Calculated properties

amorphous SiOₓ with x = 1.75 (modelled as Si40O70), reaction Si-Si + HCl → Si-Cl + H-Si of one molecule with one Si-Si bond, at one 2.29 Å bond picked as typical, with the attacked Si bonded to 3 O and 1 Si, and the leaving Si to 3 O and 1 Si at angles of 108°, 109° and 111° to the bond by r2SCAN+rVV10 (remark: the glass is a bond-switching model) => zero-point energy correction to the pre-reaction complex energy (relative to the free gas and the empty glass) 0.04 eV, change in zero-point energy on reaction (from the free molecule and the empty glass) 0.11 eV
a-ZrO₂, one triplet O2 molecule, bottleneck geometry for a single cell: centre to nearest atom of the empty glass 0.95 Å, shortest guest–glass separation O···Zr 2.18 Å by transition-state theory on r2SCAN+rVV10 (remark: not checked against measurements; a learned potential made the glass; bonds of the glass change; the search can miss sites where the gas takes an electron or reacts; for the intact gas, which may also react with the glass; the gas reacts beyond the saddle; a structure isn't fully relaxed; the gas is partly an ion, which semilocal DFT favours; some of the gas's spin passes to the glass; the top is approximate, as no saddle converged; uncertain by an order of magnitude or more; a real film may be far more permeable) => log10 P at 25 °C for that cell (dilute-gas permeability P in mol/(m·s·Pa)) -68.2, log10 P at 200 °C for that cell (dilute-gas permeability P in mol/(m·s·Pa)) -49.0, log10 P at 400 °C for that cell (dilute-gas permeability P in mol/(m·s·Pa)) -39.2
wurtzite AlN(0001) capacitor with shorted TiC(110) electrodes, 8 cation layers thick, rock-salt TiC strained to match the film, single domain by r2SCAN+rVV10 (remark: the same calculation in HSE06 missed its lab check; an electrode reconstructed; an interface reacted) => Schottky barrier for electrons ΦBn (P away from the contact) 2.64 eV, φBn at the interface where P points from the film into the electrode 2.22 eV, Φp (P pointing away from the interface) 2.27 eV, hole barrier Φh at the interface with positive bound polarization charge 2.69 eV
Ti–N bond cleavage in Ti(OH)₃-NHTi(OH)₃ (a cluster model of the oxidized titanium nitride surface) by F⁻ in aqueous solution, 3 additional explicit water molecules, 1 M etchant, pathway in which the metal first binds the incoming group by r2SCAN-D4/SMD//B3LYP-D4 (remark: this method missed its lab check; the change with temperature is unreliable; the metal has fewer neighbors than in many solids, so may react far more easily than its film; the metal may hold too few waters; ωB97M-V's barriers on metals are below measured ones; forms with a further bridge, which can be much lower, were left out) => log10 k (Eyring, per bond, k in s⁻¹, 80 °C, 1 M etchant) 9.8
gaseous Ni(OH)(iPr-amd), name: (N,N'-diisopropylacetamidinato)(hydroxo)nickel by binary-encounter-Bethe (BEB) theory on Hartree-Fock orbitals with an ωB97M-V threshold (remark: not checked against measurements) => total electron-impact ionization cross section at 8 eV 0.0802 Å², total electron-impact ionization cross section at 10 eV 0.478 Å², total electron-impact ionization cross section at 12 eV 0.940 Å², total electron-impact ionization cross section at 15 eV 2.84 Å², total electron-impact ionization cross section at 20 eV 8.22 Å², total electron-impact ionization cross section at 30 eV 16.9 Å²
AlGa₃P₄ (P4̄3m, No. 215), Ir incorporated on the Al sublattice, alloy with ordered site occupancies by hybrid DFT (HSE06) (remark: spin-orbit coupling matters here, and is left out; less sure for a partly filled d or f shell; a charge may not be stable; a lower state may be missing) => charge-state transition level (2+/1+) referenced to the VBM 0.22 eV, charge-state transition level (2+/1+) under the CBM 2.06 eV
the reaction CH3CH2I* → CH2CH2I* + H* on Rh(111) precovered with 3.0 CH2CHCH2 per nm², 1.01 nm² cell by rev-vdW-DF2 (remark: not checked against measurements; the layer rearranges into a higher form than its reference, and a lower one may exist; an adsorbed state may be short-lived) => ΔE of reaction with adsorbates at infinite separation 0.31 eV
indium zinc oxide (amorphous, 2 In per 1 Zn), O atom (bonded to 2 In and 2 Zn; 3.02 Å from the defect) at two interstitial H from a split H2 (charge 0; as one H on metal and a hydroxyl; the metals nearest to either H are Zn at 1.6 Å, Zn at 2.4 Å, In at 2.5 Å, Zn at 2.6 Å and In at 2.7 Å) by DFT (r2SCAN) (remark: such values missed their lab check; a learned potential made the glass) => oxygen-17 quadrupolar coupling C_Q -2.06 MHz, electric field gradient asymmetry parameter 0.86
reaction ScCp2Cl* + SiCl3* → ScCp2* + SiCl4* on Sc/Si-terminated ScSi(010) (axes c < a < b) by optB88-vdW//rev-vdW-DF2 (remark: the same calculation in rev-vdW-DF2 missed its lab check; the path's real top is probably higher; only an estimate, as no saddle converged; a reactant or product has no intact minimum) => activation barrier from reactants adsorbed at infinite separation 1.63 eV
a-SiO₂-coated a-InGaZnO₄, O atom (bonded to 1 Si at 1.64 Å and 2 In at 2.13 to 2.34 Å; 2.8 Å from the defect's centre; 0.1 Å into the amorphous SiO2 from the interface) at an O vacancy with added NH (charge 0; 1.6 Å into the amorphous InGaZnO4 from the interface) in a stack by hybrid DFT (HSE06) (remark: one small model of the interface) => IAO-derived net atomic charge q(O) in the ground state -0.90 e
amorphous mixed oxide of indium, gallium and zinc in the atomic proportions 2:1:2, Zn atom (bonded to 4 O; 3.64 Å from the defect) at an O vacancy with one H 2.1 Å away (charge -1; as H on metal; the missing O was bonded to 3 In and 1 Zn; the metals nearest to the vacant site are Zn at 1.7 Å, In at 1.7 Å, In at 2.1 Å, In at 2.6 Å and Zn at 3.6 Å) by DFT (r2SCAN) (remark: such values missed their lab check; a learned potential made the glass; it may ionize in a larger cell; metals trap two of the electrons, and in HSE06 such forms are almost never as stable as charge +1) => C_Q (e²qQ/h) of ⁶⁷Zn 18.5 MHz, electric field gradient asymmetry parameter 0.86
Nb at the Rh/TaN coincidence phase boundary, (111) plane of Rh against the Ta-terminated (0001) plane of WC-type TaN, area per solute 1.00 nm², supercell with 16:13 surface cells, rotation angle 13.9°, in-plane strains in TaN of 1.5% and 1.5% by DFT (r2SCAN) (remark: not checked against measurements; an idealized interface, with no sites tried inside the TaN) => minimum segregation energy over all sites, relative to a substitutional site in bulk Rh (negative if bound) 0.18 eV
non-crystalline InGaZnO₄ formed by cooling at 3 kelvin per picosecond, O atom (bonded to 3 In and 1 Ga; 2.87 Å from the defect) at an O vacancy (charge 0; the missing O was bonded to 1 In, 1 Ga and 1 Zn; nearest metals Zn at 1.5 Å, In at 1.6 Å, Ga at 2.6 Å, Ga at 3.3 Å and In at 3.7 Å) by DFT (r2SCAN) (remark: not checked against measurements; a learned potential made the glass; with the core hole its sign may differ) => O 1s binding energy shift in the initial-state approximation, relative to the O mean in the pristine film -0.07 eV, initial-state ΔBE(O 1s) vs. the same atom without the defect -0.13 eV
Si(001) with an overlayer of SiO₂ (model 3), added B atom (bonded to 3 Si at 1.95 to 2.01 Å; 1.1 Å into the Si from the interface) at a Si dangling bond (backed by three Si, a centre of the Pb family) with B in place of the Si (charge -1; spin moment 1 μB; 1.1 Å into the Si from the interface) in a stack by HSE06 ΔSCF (remark: atoms' shifts narrowly missed their lab check; one small model of the interface; the mean of any spin-split line) => Si-VBM-referenced B 1s binding energy Eb with single-line calibration to experiment 186.30 eV
β-Ga2O3 (C2/m), S on O's site next to S on O's site, charge +1, spin 1/2, on the O site with 3 Ga at a mean 1.91 Å and the O site with 3 Ga at a mean 1.91 Å, about Ci symmetry, nucleus: Ga with 4 O at 1.83 to 1.86 Å, 4.77 Å from the atom with the most spin, mean of 2 alike by hybrid DFT (HSE06) (remark: this charge is never the stable one) => spin-up minus spin-down electron count in the atom's Voronoi cell 0.002 electrons, local s-channel spin population (PAW-sphere projection) 0.001 electrons, p-orbital spin population in the atom's PAW sphere 0.001 electrons, Nd↑ − Nd↓ in the atom's PAW sphere 0.001 electrons
MoP (P-6m2), (0001) surface, WC-type structure, 15.9 Å slab, cut between atomic planes 1.59 Å apart, with P outermost on one side and Mo on the other, reconstructed in a cell of 6.47 × 6.47 Å at 60°, on the side cut with P outermost, for the Mo atom 1.57 Å below the outermost atom by DFT (r2SCAN) => QTAIM atomic charge 0.78 e, closest Mo-P contact 2.435 Å
SiHI₂ adsorbed on silicon-terminated NbSi₂(101̄2) after deposition of 13.7 at./nm² of silicon, slab cell with a surface area of 1.53 nm² by r2SCAN+rVV10//rev-vdW-DF2 (remark: the same calculation in rev-vdW-DF2 missed its lab check on clean surfaces; the layer has a lower arrangement that the search missed) => formation energy relative to HI(g), SiH₄(g) and H₂(g) -2.58 eV
the reaction Al(CH3CH(CH2)CH3)2Cl* → Al(CH3CH(CH2)CH3)Cl* + CH3CH(CH2)CH3* on Al-terminated D023-ZrAl3(110) by optB88-vdW//rev-vdW-DF2 (remark: the same calculation in rev-vdW-DF2 missed its lab check; no saddle, as the path falls straight to the products; the top lies below the separated reactants or products) => energy barrier of the proposed pathway from the adsorbed reactant -0.06 eV, E_max(proposed path) − E(gas-phase reactant) -1.74 eV
aqueous-phase HF₂⁻ attack cleaving the Zr–N linkage of the ZrF₃-NHZr(OH)₃ cluster representing an oxidized zirconium nitride surface, 3 additional explicit water molecules, 1 M etchant, pathway in which the metal first binds the incoming group by PBE0-D3(BJ)/SMD//B3LYP-D4 (remark: this method missed its lab check; includes the metal's uptake of water; the metal may hold too few waters; forms with a further bridge, which can be much lower, were left out) => ΔG‡(TS2) with respect to the separated reactants for Zr–F bond formation at 25 °C -149.2 kJ mol⁻¹
borophosphosilicate glass with three B and two P to 14 Si (modelled as Si28B6P4O75), reaction B-O + CH3OH → B-OCH3 + H-O of one molecule with one B-O bond, at one 1.36 Å bond picked as typical, with the attacked B bonded to 3 O, and the leaving O to 1 B and 1 Si at an angle of 139° to the bond by PBE0-D3(BJ) on r2SCAN+rVV10 geometries (remark: barely checked against measurements; the glass is a bond-switching model; other bonds change too; probably about 0.2 eV too low, to judge by coupled cluster on molecules; includes the molecule's move from another atom, where it may react more easily) => E_act with respect to the molecule's most favorable state next to the bond 1.71 eV
interstitial O in amorphous In-Zn-O with an In/Zn atomic ratio of 1/3, at a site where it rests at charge 0 as a peroxide ion, with O bonded to Zn at 1.94 Å, Zn at 2.09 Å, In at 2.42 Å, and O bonded to Zn at 2.01 Å, In at 2.16 Å, Zn at 2.50 Å by DFT (r2SCAN) (remark: a learned potential made the glass; not checked against measurements, and a related check on crystals missed; the RPA puts such levels lower in energy; one site in one model) => charge-state transition level (0/2-) under the CBM 0.29 eV
a-Si₂N₂O, reaction Si-N + HCl → Si-Cl + H-N of one molecule with one Si-N bond, a single typical 1.72 Å bond between the attacked Si (bound to 4 N) and the leaving N (bound to 3 Si, angles to the bond 118° and 128°) by r2SCAN+rVV10 (remark: this method missed its lab check on reaction energies; a learned potential made the glass; other bonds change too; the molecule splits at another bond first; the attacked bond doesn't fully break) => ΔrG at 25 °C and gas partial pressures of 1 bar each 1.99 eV, ΔrG at 400 °C and gas partial pressures of 1 bar each 2.60 eV, ΔrG at 900 °C and gas partial pressures of 1 bar each 3.41 eV
transition state of the gas-phase ligand exchange MoCp2Cl2 + AlCl3 → MoCpCl3 + AlCpCl2, step 1 of 2 on the singlet surface by ωB97X-D3(BJ) (remark: spin-contaminated) => r_Al–C (bond formed during the reaction) 2.03 Å, Mayer bond order of the Al–C bond formed in the reaction 0.70
(0001) surface of β-Si₃N₄ bearing 6.0 NH₂ and 6.0 NH per square nanometer, band of the rock of NH2 bonded to Si (2 modes per cell) at the reacting site before the step N-H* + SiMe3Cl → N-SiMe3* + HCl, 1.5 nm² per periodic cell by rev-vdW-DF2 (remark: not checked against measurements) => infrared intensity per cell for polarization perpendicular to the surface 2.8 km/mol
m-HfO₂, pair made of Lu incorporated on the Hf sublattice and C incorporated on the O sublattice, charge 0, spin 1/2, on the O site with 3 Hf at a mean 2.08 Å, about C1 symmetry, nucleus: Hf with 7 O at 2.05 to 2.22 Å, 3.07 Å from the atom with the most spin by PBEsol on HSE06 geometries (remark: the isotropic part lacks core polarization) => A_iso(¹⁷⁷Hf) 14.0 MHz, ¹⁷⁷Hf anisotropic hyperfine parameter b (A∥ = a + 2b) 0.97 MHz
thermal ALD of TiN on N/Ti-terminated TiN(100) from Ti(CH3)Cl3, then N2H4, doses: 10 Pa for 2 s then 100 Pa for 10 s, with 5 s purges by a mean-field microkinetic model on rev-vdW-DF2 (worse than guessing on published processes) (remark: this model missed its lab check; the model lacks some of a nitride's states, so a lack of growth may be false; growth from the precursor alone may be false; the model has no sink for the precursor's carbon, so any that stays limits growth; no growth of TiN; that may be false, as this functional puts deposition too far uphill) => net N growth per cycle at 100 °C 0.00 atoms/nm², net Ti growth per cycle at 100 °C 0.00 atoms/nm², net N growth per cycle at 200 °C 0.00 atoms/nm², net Ti growth per cycle at 200 °C 0.00 atoms/nm², net N growth per cycle at 300 °C 0.00 atoms/nm², net Ti growth per cycle at 300 °C 0.00 atoms/nm²
decomposition of chemisorbed or physisorbed CH₂C(O)CHC(CH)O to surface-bound CH₂CCHC(CH)O and O on Al/Ru-terminated RuAl(110) by harmonic transition-state theory on RPBE//rev-vdW-DF2 => log10(k1/s⁻¹), forward step, T = 200 °C 3.6, log10(k1/s⁻¹), forward step, T = 300 °C 5.2, log10(k1/s⁻¹), forward step, T = 400 °C 6.4, log10 kb (s⁻¹ per site, unit coverages) at 300 °C 2.9
amorphous mixed oxide of indium, gallium and zinc in the atomic proportions 4:1:1, O atom (bonded to 4 In; to 3 In without the defect; 2.77 Å from the defect) at an O vacancy holding one H (charge -1; as H on metal; the missing O was bonded to 4 In; nearest metals In at 1.9 Å, In at 1.9 Å, In at 2.2 Å, In at 2.7 Å and In at 3.9 Å) by LAK on r2SCAN geometries (remark: such values missed their lab check; a learned potential made the glass; it may ionize in a larger cell; metals trap two of the electrons, and in HSE06 such forms are almost never as stable as charge +1) => oxygen-17 quadrupolar coupling C_Q 2.76 MHz
interstitial O near the monoclinic HfO₂(001)/amorphous SiO₂ interface, distance to interface 1: 0.1 Å, in m-HfO₂, CN = 1 with O for charge +2, CN = 2 with Si for charge -2 by HISS (remark: one site in one model; shallow levels aren't counted; includes a wider rearrangement of the stack; the defect moves or rebonds away from this site; its depth differs with its charge) => stable charge state with the Fermi level at the VBM of monoclinic HfO₂ 2 e, thermodynamically stable charge q with EF at EC of monoclinic HfO₂ -2 e
V_As–H complex near the interface of Al₂O₃ with Ga-terminated GaAs(001), GaAs side, 1.7 Å from interface 1, i.e. the upper (001) face of GaAs with cation termination meeting Al₂O₃ by HISS (remark: one site in one model; the defect moves or rebonds away from this site; the passivant doesn't stay bonded at the defect; includes a wider rearrangement of the stack; its depth differs with its charge; not checked against measurements) => hydrogen binding energy referenced to the isolated atom in the n-type limit (Fermi energy at the CBM of GaAs, positive if favorable) 2.60 eV
bare tetragonal SrTiO3(001), SrO-ended, ordered monolayer of the thiol C18H38S (R-SH → RS* + H*, R = octadecyl, H* on a surface anion), packing density 4.95 molecules/nm², 3 per supercell by BEEF-vdW on rev-vdW-DF2 geometries (remark: not checked against measurements; protons moved, so the layer isn't quite the equation's product) => energy of reaction per attached molecule starting from the unfunctionalised substrate and the gas (negative if downhill) -2.13 eV
SiO₂(101) (α-cristobalite, single SiOH: 4.9 nm⁻²), C atom (in C4H12N2Si; bonded to 3 H and N; one of 4 alike) of the adsorbed product of the step O-SiH(NMe2)2* + H → O-Si(NMe2)2* + H2 (earlier: SiH(NMe2)3 binds at O-H and loses NMe2 as HNMe2), coverage = 0.61/nm2 by PBEsol ΔSCF on r2SCAN+rVV10 geometries (remark: not checked against measurements; the product may have lower forms) => C 1s BE shift relative to C coordinated to 3 H and one N in tris(dimethylamino)silane (TDMAS) vapor -0.06 eV